HSE06 hybrid DFT predicts that löllingite (FeAs2) has a calculated minimum direct band gap of 1.627 eV.
r2SCAN meta-GGA gives Ba2IrO4 (I4/mmm, #139) (-1% uniaxial strain along [110]) (remark: without LO-TO splitting) a highest-frequency Γ mode without LO–TO splitting of 567 1/cm.
HSE06 hybrid DFT predicts that CaYC4 (Cmmm) (+3% uniaxial strain along [001], other dimensions held) has a density of electronic states g(E) within roughly 0.2 eV on either side of the Fermi level of 0.133 states/eV per atom, an E_strain of 5.715 meV atom⁻¹ and a stress along the uniaxial loading direction (positive for tension) of 4.050 GPa.
rev-vdW-DF2 predicts that Mg2Al2S3Te2 (P-3m1) has a hole conductivity effective mass (directional harmonic mean) of 0.344 m0, a Hill shear modulus of 21.12 GPa, an E_Hill of 52.95 GPa, an elastic stiffness coefficient c11 of 87.36 GPa and an elastic stiffness coefficient c12 of 29.14 GPa.
PET-OMAD-S (machine-learned potential) gives AlGa3SnSb2Te (Cm, #8) a ΔH_f of -0.12 eV/atom.
DFT (PBEsol) predicts that NaLiPdF6 (P312, #149) has a volume of 12.8 A^3/atom.
PBEsol+SOC predicts that Ge2Sn3Si2C (Amm2, #38) has a density of electronic states g(E) within roughly 0.4 eV on either side of the Fermi level of 0.276 states/eV per atom.
r2SCAN+SOC predicts that FrAg3S2 (P-3m1, #164) has a volume of 32.3 A^3/atom.
MACE-MPA-0 (machine-learned potential) predicts that Pd2NiSn4 (R-3m, #166) has a min. optical phonon freq. at Γ (imag. as negative) of 61.67 1/cm.
SevenNet-0 (machine-learned potential) gives Ag2La3In (P4/mmm, #123) a Hill shear modulus of 8.18 GPa, an E_Hill of 23.21 GPa, an elastic stiffness coefficient c11 of 55.36 GPa, an elastic stiffness coefficient c12 of 42.12 GPa, an elastic stiffness coefficient c13 of 44.82 GPa and an elastic stiffness coefficient c33 of 54.26 GPa.
r2SCAN meta-GGA gives RbCd4P2As (R-3m, #166) a calculated minimum direct band gap of 0.272 eV.
DFT (PBEsol) predicts that K2CdSiS4 (C2, #5) (remark: doubtful: it relaxed to a cell whose proportions differ from the given one's by over 8%) has a static relative permittivity of 11.4.